DFT results

When the reaction RuCpEt(CO)2 → Ru(C5H5)Et(CO)* + CO* (RuCpEt(CO)2 = dicarbonyl(cyclopentadienyl)(ethyl)ruthenium) at a full inhibitor layer of acetylacetone (enol) (bound by Hacac → C5H7O2* + ½ H2; 2.5 per nm²) on bare Ru(0001) (1.57 nm² cell) is calculated with rev-vdW-DF2//r2SCAN+rVV10 (remark: not checked against measurements; from a constrained structure, not a true saddle; the inhibitors move aside, over an unknown barrier), the transition-state energy relative to the separated reactants is 1.00 eV, the activation barrier relative to the adsorbed state is 1.69 eV and the change in transition-state energy due to the inhibitor (inhibited − uninhibited, most favorable site on each) is 3.65 eV.

We ran rev-vdW-DF2//r2SCAN+rVV10 on the reaction [C2F3O2]* + MoCl5 → Cl* + [C2F3O2]MoCl4 at a full inhibitor layer of CF3COOH (bound by CF3COOH + OH* → C2O2F3* + H2O; 3.4 per nm²), less one molecule per cell, on amorphous SiO2 with 4.1 OH per nm² (1.45 nm² cell) (remark: not checked against measurements; one patch of a glass that a learned potential made; the slab has a lower form) and found that its transition-state energy relative to the separated reactants is 1.29 eV, its activation barrier relative to the adsorbed state is 1.88 eV, its reaction energy to the adsorbed products, relative to the separated reactants is -0.07 eV and its energy of the separated products relative to the separated reactants is 0.10 eV.